Simulation summary

LAK on r2SCAN geometries predicts that a Ga atom (bonded to 4 O; 3.54 Å from the defect) at an O vacancy holding one H (charge +1; as H on metal; the missing O was bonded to 1 In, 2 Ga and 1 Zn; nearest metals Zn at 2.0 Å, Ga at 2.2 Å, In at 2.3 Å, Zn at 3.3 Å and Ga at 3.4 Å) in amorphous InGaZnO4 (remark: such values missed their lab check; a learned potential made the glass; includes a lasting rearrangement of the glass) has a nuclear quadrupole coupling constant C_Q of ⁷¹Ga of -16.3 MHz.